Simulation summary

Q: What does LDA give for CoPtSi (F-43m)?
A: The electronic DOS in a window of about ±0.2 eV centered on the Fermi energy is 0.473 states/eV per atom, the mean Fermi speed is 6.089 10⁵ m/s, the Hill-averaged shear modulus GH is 82.17 GPa, the polycrystalline Young's modulus (Hill) is 221.0 GPa, the C11 is 401.2 GPa and the C12 is 155.9 GPa.

Task: estimate the r²SCAN-L result for YbHgSn (P63mc) (+2% biaxial strain in the (0001) plane) (remark: doubtful).
Answer: electronic DOS in a window of about ±0.2 eV centered on the Fermi energy 0.162 states/eV per atom

Task: estimate the HSE06 result for full-Heusler Co2FeIn.
Answer: electronic DOS in a window of about ±0.2 eV centered on the Fermi energy 0.504 states/eV per atom, degree of spin polarisation around EF -55.22 % and highest spin moment of any atom 3.349 μ_B

Task: estimate the TASK result for Cu2Se (C2/m) (on the lattice of Cu2Te).
Answer: electronic DOS in a window of about ±0.2 eV centered on the Fermi energy 0.084 states/eV per atom

Q: What does PBEsol+SOC give for CoPdNi4 (P3m1) (+2.4% uniaxial strain along [11-20])?
A: The electronic DOS in a window of about ±0.2 eV centered on the Fermi energy is 1.450 states/eV per atom, the highest spin moment of any atom is 1.741 μ_B and the max. abs. orbital moment on a single atom is 0.077 μ_B.

Task: estimate the HSE06 result for Hf6CNO (P312) (-1.5% uniaxial strain along [1-100]).
Answer: electronic DOS in a window of about ±0.2 eV centered on the Fermi energy 0.472 states/eV per atom, energy difference ΔE with respect to the unstrained lattice 3.154 meV/atom and uniaxial tensile stress (negative in compression) -4.293 GPa

Task: estimate the WC result for Ta2WMoP4 (P-6m2).
Answer: electronic DOS in a window of about ±0.2 eV centered on the Fermi energy 0.450 states/eV per atom

Q: What does r²SCAN give for TiPt2Ga (P63/mmc)?
A: The electronic DOS in a window of about ±0.2 eV centered on the Fermi energy is 0.483 states/eV per atom.

Task: estimate the r²SCAN result for BaAgZnAl2 (Imm2).
Answer: electronic DOS in a window of about ±0.2 eV centered on the Fermi energy 0.590 states/eV per atom, isotropically averaged Drude plasma energy 4.560 eV and ρ0λ averaged over transport directions 15.01 10⁻¹⁶ Ω m²

Task: estimate the PBEsol result for SrAgZn2Si2 (P-3m1).
Answer: electronic DOS in a window of about ±0.2 eV centered on the Fermi energy 0.450 states/eV per atom, isotropically averaged Drude plasma energy 4.376 eV, ab-plane unscreened plasma frequency 4.225 eV, free-carrier plasma energy in the c direction 4.663 eV, ρ0λ averaged over transport directions 14.63 10⁻¹⁶ Ω m² and ab-plane ρ × λ 15.32 10⁻¹⁶ Ω m²

Task: estimate the OFR2 result for TiVCu2Ge4 (P4mm).
Answer: electronic DOS in a window of about ±0.2 eV centered on the Fermi energy 0.294 states/eV per atom

Task: estimate the LDA (VWN) result for TaCo3 (I4/mmm).
Answer: electronic DOS in a window of about ±0.2 eV centered on the Fermi energy 1.159 states/eV per atom, mean Fermi speed 2.313 10⁵ m/s, degree of spin polarisation around EF -33.81 % and highest spin moment of any atom 0.827 μ_B